Simulation summary

r2SCAN+rVV10 run on clean (110) surface of molybdenum, surface Mo atom (bonded to H and 10 Mo, and to Si of the adsorbate; 0.1 Å above the adsorbate-free surface's top heavy atom; one of 2 alike) beside reacted SiH3(NEt2) (split into C4H11NSi (on Mo) and 2 × H (on Mo)), adsorbed at a surface density of 0.89 × 10¹⁴ per cm² (remark: other products may be lower) finished: bond length d(Mo-H) = 1.91 Å, d_min(Mo–Mo) = 2.67 Å, length of the longest molybdenum–molybdenum bond = 3.17 Å, Mo–Si(ads) bond length = 2.50 Å